1. B2 TiCo (Pm-3m): DFT (r2SCAN) magnetic moment per atom 0.45 μB per atom
2. tetragonal Ta2B(001) deposited on cubic SrTiO3(100): r2SCAN+rVV10 with HSE06 band edges (remark: this method failed a lab check: a barrier's change between two metals on one substrate) Ec − EF at the interface 0.308 eV, EF − Ev at the interface 3.03 eV
3. Cmc21 Si2N2O(110) on Ia-3 In2O3(100): r2SCAN+rVV10 with HSE06 band edges barrier height for holes going from the film to the substrate 1.37 eV, barrier height for electrons going from the substrate to the film 5.41 eV
4. CaMoN3 (C2/m): DFT (r2SCAN) magnetic moment per atom 0.00 μB per atom